Q: What does r2SCAN on r2SCAN+rVV10 geometries give for the reaction La-O + NH3 → La-NH2 + H-O of one molecule with one La-O bond in La2Hf2O7 glass (one 2.41 Å site chosen for low transition-state and product energies, attacked La having 6 O nearest neighbours, leaving O having 1 Hf and 2 La, at angles of 86° and 117° to the bond) (remark: not checked against measurements; a learned potential made the glass; other bonds change too; the search is unsure in glasses with a metal; the energy may include a settling of the glass)?
A: The energy of the molecule beside the bond before it reacts (relative to the free gas and the empty glass) is 0.22 eV.

Task: estimate the rev-vdW-DF2 on r2SCAN+rVV10 geometries result for the reaction Si-O + H2O → Si-OH + H-O of one molecule with one Si-O bond in TiSi2O6 glass (for one representative 1.61 Å Si–O bond, attacked Si coordinated by 4 O, leaving O by 2 Si, Si–O–Si angle 134°) (remark: not checked against measurements; a learned potential made the glass; other bonds change too; the search is unsure in glasses with a metal; counted from a lower form of the glass).
Answer: energy of the molecule beside the bond before it reacts (relative to the free gas and the empty glass) -0.73 eV

Task: estimate the PBE0-D3(BJ) on r2SCAN+rVV10 geometries result for the reaction La-O + CH3OH → La-OCH3 + H-O of one molecule with one La-O bond in amorphous LaAlO3 (at one 2.64 Å bond picked as typical, with the attacked La bonded to 7 O, and the leaving O to 2 Al and 1 La at angles of 92° and 113° to the bond) (remark: not checked against measurements; a learned potential made the glass; other bonds change too; the search is unsure in glasses with a metal).
Answer: energy of the molecule beside the bond before it reacts (relative to the free gas and the empty glass) 1.63 eV

Q: What does r2SCAN+rVV10 give for the reaction Ca-O + H2 → Ca-H + H-O of one molecule with one Ca-O bond in CaMgSi2O6 glass (one representative bond (d = 2.33 Å), attacked Ca with 8 O neighbours, leaving O with 1 Si, 1 Mg and 2 Ca neighbours at 84°, 91°, 140° to the bond) (remark: not checked against measurements; a learned potential made the glass; the search is unsure in glasses with a metal)?
A: The energy of the molecule beside the bond before it reacts (relative to the free gas and the empty glass) is 0.54 eV.

Q: What does r2SCAN on r2SCAN+rVV10 geometries give for the reaction Se-Se + H2S → Se-SH + H-Se of one molecule with one Se-Se bond in amorphous GeSe2 (at one 2.36 Å bond picked as typical, with the attacked Se bonded to 1 Ge and 1 Se, and the leaving Se to 1 Se and 1 Ge at an angle of 101° to the bond) (remark: not checked against measurements; a learned potential made the glass)?
A: The energy of the molecule beside the bond before it reacts (relative to the free gas and the empty glass) is -0.01 eV.

Task: estimate the r2SCAN+rVV10 result for the reaction Si-O + H2S → Si-SH + H-O of one molecule with one Si-O bond in Si40O40N18C10H14 model of amorphous SiOCN with 11 at.% hydrogen (one representative site, d(Si–O) = 1.62 Å, ∠Si–O–Si = 120°, attacked Si bound to 3 O + 1 N, leaving O to 2 Si) (remark: not checked against measurements; the glass is a bond-switching model).
Answer: energy of the molecule beside the bond before it reacts (relative to the free gas and the empty glass) -0.43 eV

Q: What does r2SCAN+rVV10 give for the reaction Si-O + CH3OH → Si-OCH3 + H-O of one molecule with one Si-O bond in amorphous SiO2 with one OH group per six Si atoms (Si36O75H6 model) (local geometry of one site selected for a low transition state: Si–O 1.63 Å, Si–O–Si 136°, 4 O nearest neighbours at the attacked Si, 2 Si at the leaving O) (remark: not checked against measurements; the glass is a bond-switching model; other bonds change too)?
A: The energy of the molecule beside the bond before it reacts (relative to the free gas and the empty glass) is -0.29 eV.

Task: estimate the rev-vdW-DF2 on r2SCAN+rVV10 geometries result for the reaction Ti-O + CH3OH → Ti-OCH3 + H-O of one molecule with one Ti-O bond in TiO2 glass (local geometry of one site selected for a low transition state: Ti–O 2.08 Å, Ti–O–Ti 143°, 5 O nearest neighbours at the attacked Ti, 2 Ti at the leaving O) (remark: not checked against measurements; a learned potential made the glass; the search is unsure in glasses with a metal).
Answer: energy of the molecule beside the bond before it reacts (relative to the free gas and the empty glass) 0.12 eV

Q: What does PBE0-D3(BJ) on r2SCAN+rVV10 geometries give for the reaction Si-O + H2 → Si-H + H-O of one molecule with one Si-O bond in MgSiO3 glass (one typical bond, r(Si–O) = 1.63 Å, CN(attacked Si) = 4 O, CN(leaving O) = 1 Si + 2 Mg, θ at O = 117°, 125° relative to the bond) (remark: not checked against measurements; a learned potential made the glass; the search is unsure in glasses with a metal)?
A: The energy of the molecule beside the bond before it reacts (relative to the free gas and the empty glass) is 0.30 eV.

Q: What does r2SCAN on r2SCAN+rVV10 geometries give for the reaction Ge-Ge + CH3OH → Ge-OCH3 + H-Ge of one molecule with one Ge-Ge bond in GeSe glass (at a 2.72 Å bond chosen as representative, where the Ge under attack is bound to 2 Se and 1 Ge and the departing Ge to 2 Se and 2 Ge, the latter's back bonds at 114°, 115° and 127° to the bond) (remark: not checked against measurements; a learned potential made the glass; includes a lasting rearrangement of the glass)?
A: The energy of the molecule beside the bond before it reacts (relative to the free gas and the empty glass) is 0.96 eV.

Q: What does PBE0-D3(BJ) on r2SCAN+rVV10 geometries give for the reaction Si-O + NH3 → Si-NH2 + H-O of one molecule with one Si-O bond in ZrSiO4 glass (one typical bond, r(Si–O) = 1.68 Å, CN(attacked Si) = 4 O, CN(leaving O) = 2 Si + 1 Zr, θ at O = 87°, 123° relative to the bond) (remark: not checked against measurements; a learned potential made the glass; other bonds change too; the search is unsure in glasses with a metal)?
A: The energy of the molecule beside the bond before it reacts (relative to the free gas and the empty glass) is -0.20 eV.

Task: estimate the r2SCAN on r2SCAN+rVV10 geometries result for the reaction Si-O + HBr → Si-Br + H-O of one molecule with one Si-O bond in BPSG oxide with atomic ratios B/Si = 3/14 and P/Si = 2/14 (simulation cell Si28B6P4O75) (local geometry of one site selected for a low transition state: Si–O 1.62 Å, Si–O–Si 137°, 4 O nearest neighbours at the attacked Si, 2 Si at the leaving O) (remark: not checked against measurements; the glass is a bond-switching model).
Answer: energy of the molecule beside the bond before it reacts (relative to the free gas and the empty glass) -0.10 eV

Q: What does r2SCAN+rVV10 give for the reaction C=C + HCl → C(Cl)-CH of one molecule with one C=C bond in a-C:H (36 at.% H, C96H54) (at one 1.34 Å bond picked for a low transition state, with the attacked C bonded to 3 C, and the double bond's other C to 1 H and 2 C at angles of 110° and 126° to the bond) (remark: not checked against measurements; the glass is a bond-switching model)?
A: The energy of the molecule beside the bond before it reacts (relative to the free gas and the empty glass) is -0.33 eV.

Q: What does PBE0-D3(BJ) on r2SCAN+rVV10 geometries give for the reaction Si-O + HCl → Si-Cl + H-O of one molecule with one Si-O bond in amorphous Si40O70 (SiOₓ, x = 1.75) (at one 1.64 Å bond picked for a low product, with the attacked Si bonded to 3 O and 1 Si, and the leaving O to 2 Si at an angle of 139° to the bond) (remark: not checked against measurements; the glass is a bond-switching model)?
A: The energy of the molecule beside the bond before it reacts (relative to the free gas and the empty glass) is 0.68 eV.

Task: estimate the rev-vdW-DF2 on r2SCAN+rVV10 geometries result for the reaction Si-O + H2S → Si-SH + H-O of one molecule with one Si-O bond in Si36F8O68 model of FSG (SiOF) containing 7 atom % F (at one 1.59 Å bond picked as typical, with the attacked Si bonded to 1 F and 3 O, and the leaving O to 2 Si at an angle of 153° to the bond) (remark: not checked against measurements; the glass is a bond-switching model).
Answer: energy of the molecule beside the bond before it reacts (relative to the free gas and the empty glass) -0.25 eV

Q: What does PBE0-D3(BJ) on r2SCAN+rVV10 geometries give for the reaction Si-O + H2S → Si-SH + H-O of one molecule with one Si-O bond in OSG (SiCOH) with one methyl group per three Si atoms (modeled as Si30C10O55H30) (for one representative 1.6 Å Si–O bond, attacked Si coordinated by 4 O, leaving O by 2 Si, Si–O–Si angle 145°) (remark: not checked against measurements; the glass is a bond-switching model)?
A: The energy of the molecule beside the bond before it reacts (relative to the free gas and the empty glass) is -0.35 eV.

Task: estimate the PBE0-D3(BJ) on r2SCAN+rVV10 geometries result for the reaction Si-O + H2 → Si-H + H-O of one molecule with one Si-O bond in amorphous SiO2 of ordinary density, built by bond switching (at one 1.6 Å bond picked as typical, with the attacked Si bonded to 4 O, and the leaving O to 2 Si at an angle of 147° to the bond) (remark: not checked against measurements; the glass is a bond-switching model).
Answer: energy of the molecule beside the bond before it reacts (relative to the free gas and the empty glass) -0.14 eV

Q: What does r2SCAN on r2SCAN+rVV10 geometries give for the reaction Si-Si + HCl → Si-Cl + H-Si of one molecule with one Si-Si bond in Si-rich a-SiN:H with 13 at.% H (Si52N56H16 model) (local environment of one typical 2.41 Å bond: 1 H, 2 N and 1 Si around the attacked Si, 3 N and 1 Si around the departing Si, with angles of 107°, 110° and 111° to the bond at the latter) (remark: not checked against measurements; the glass is a bond-switching model)?
A: The energy of the molecule beside the bond before it reacts (relative to the free gas and the empty glass) is 1.90 eV.

Q: What does r2SCAN+rVV10 give for the reaction Ti-O + NH3 → Ti-NH2 + H-O of one molecule with one Ti-O bond in SrTiO3 glass (single representative site, bond length 1.78 Å, nearest neighbors 4 O for the attacked Ti and 1 Ti and 3 Sr for the leaving O, whose other bonds lie at 99°, 108° and 133° to the breaking bond) (remark: not checked against measurements; a learned potential made the glass; other bonds change too; the search is unsure in glasses with a metal)?
A: The energy of the molecule beside the bond before it reacts (relative to the free gas and the empty glass) is 0.25 eV.

Q: What does r2SCAN on r2SCAN+rVV10 geometries give for the reaction In-O + H2 → In-H + H-O of one molecule with one In-O bond in In2O3 glass (one scissile bond of 2.05 Å chosen for a low-energy product, 5 O around the attacked In, 3 In around the leaving O at 100° and 141° to the scissile bond) (remark: not checked against measurements; a learned potential made the glass; the search is unsure in glasses with a metal)?
A: The energy of the molecule beside the bond before it reacts (relative to the free gas and the empty glass) is 0.87 eV.

Q: What does PBE0-D3(BJ) on r2SCAN+rVV10 geometries give for the reaction Si-N + HCl → Si-Cl + H-N of one molecule with one Si-N bond in Si4O5N2 glass (at one 1.84 Å Si–N bond selected for a low-energy product, attacked Si coordinated by 3 O and 1 N, leaving N by 3 Si at 110° and 142° to that bond) (remark: not checked against measurements; a learned potential made the glass)?
A: The energy of the molecule beside the bond before it reacts (relative to the free gas and the empty glass) is 1.55 eV.

Task: estimate the r2SCAN+rVV10 result for the reaction Te-O + HF → Te-F + H-O of one molecule with one Te-O bond in TeO2 glass (local geometry of one site selected for a low transition state: Te–O 1.89 Å, Te–O–Te 107°, 4 O nearest neighbours at the attacked Te, 2 Te at the leaving O) (remark: not checked against measurements; a learned potential made the glass).
Answer: energy of the molecule beside the bond before it reacts (relative to the free gas and the empty glass) -0.81 eV

Q: What does rev-vdW-DF2 on r2SCAN+rVV10 geometries give for the reaction Sn-O + H2O → Sn-OH + H-O of one molecule with one Sn-O bond in ZnSnO3 glass (for one 2.29 Å Sn–O bond giving a low product, where the attacked Sn has 6 O nearest neighbours and the leaving O has 2 Zn and 2 Sn at 97°, 102° and 133° to the bond) (remark: not checked against measurements; a learned potential made the glass; the search is unsure in glasses with a metal)?
A: The energy of the molecule beside the bond before it reacts (relative to the free gas and the empty glass) is -0.43 eV.

Task: estimate the PBE0-D3(BJ) on r2SCAN+rVV10 geometries result for the reaction Si-N + HCl → Si-Cl + H-N of one molecule with one Si-N bond in Hf2Si2O5N2 glass (for one 1.7 Å bond between the attacked Si (bound to 3 O, 1 N) and the leaving N (bound to 2 Si, 2 Hf, at 88°, 121° and 142° to the bond), selected for a low-energy transition state) (remark: not checked against measurements; a learned potential made the glass; the search is unsure in glasses with a metal).
Answer: energy of the molecule beside the bond before it reacts (relative to the free gas and the empty glass) 0.24 eV